Calculated properties

| Crystal | Space group | System | Theory | Remark | Result |
|---|---|---|---|---|---|
| Ti₂NbRu₆Al₃ intermetallic | C2/m | - | GGA-PBEsol | - | density of states within about 0.4 eV of the Fermi energy 0.687 states/eV per atom |
| W3VSe5Te3 | Pm | - | rev-vdW-DF2 | - | density of states within about 0.4 eV of the Fermi energy 0.451 states/eV per atom |
| TaIr₃ intermetallic | R3̄m | - | r²SCAN | - | density of states within about 0.4 eV of the Fermi energy 0.375 states/eV per atom |
| YV₆Sn₆ intermetallic | P6/mmm | - | r²SCAN | - | density of states within about 0.4 eV of the Fermi energy 0.563 states/eV per atom |
| TaWMo₆ intermetallic | P4/mmm | neutral molybdenum vacancy defect (site 1 of 3), 32 atoms per supercell | r2SCAN+SOC | - | density of states within about 0.4 eV of the Fermi energy 0.572 states/eV per atom |
| MnAl₆ intermetallic | Cmcm | nickel on the manganese site, on 1 of 4 sublattice sites | r²SCAN | doubtful: the average over energy may be far from the value at the Fermi level itself, and can even change the other way | density of states within about 0.4 eV of the Fermi energy 0.298 states/eV per atom |
| In₈N₃As₅ | I4̄m2 | antimony on the arsenic site (site 2 of 2), on 1 of 10 sublattice sites | GGA-PBEsol | - | density of states within about 0.4 eV of the Fermi energy 0.251 states/eV per atom |
| hafnium iridium boride Hf₃Ir₅B₂ | P4/mbm | palladium on the iridium site (12-fold site), 5% Pd substitution | GGA-PBEsol | - | density of states within about 0.4 eV of the Fermi energy 0.358 states/eV per atom |
| Ca2Au3Zn4Sn | P-4m2 | neutral Ca vacancy, 30-atom cell | GGA-PBEsol | - | density of states within about 0.4 eV of the Fermi energy 0.397 states/eV per atom |
| Pb₂CdS₂Se | I4/mmm | phosphorus on the sulfur site, 10% P substitution | GGA-PBEsol | - | density of states within about 0.4 eV of the Fermi energy 0.218 states/eV per atom |
| USi3 | Pm-3m | Hf substituting for U, 25% Hf | GGA-PBEsol | - | density of states within about 0.4 eV of the Fermi energy 0.719 states/eV per atom |
| Ni₃Pt₄In intermetallic | Pmmm | - | HSE | - | density of states within about 0.4 eV of the Fermi energy 0.318 states/eV per atom; spin polarisation in the vicinity of the Fermi level -32.34 %; maximum site-projected spin moment 1.257 μB |
| ZrNbCAs | P3̄m1 | - | MS0 | - | density of states within about 0.4 eV of the Fermi energy 0.216 states/eV per atom |
| Pt2B | P63/mmc | - | r2SCAN+SOC | - | density of states within about 0.4 eV of the Fermi energy 0.476 states/eV per atom |
| WTi₂C₂Si | P3m1 | neutral interstitial hydrogen, 48 atoms per supercell | HSE | - | density of states within about 0.4 eV of the Fermi energy 0.302 states/eV per atom |
| W2Mo4RuIr | Pmmm | - | TPSS | - | density of states within about 0.4 eV of the Fermi energy 1.056 states/eV per atom |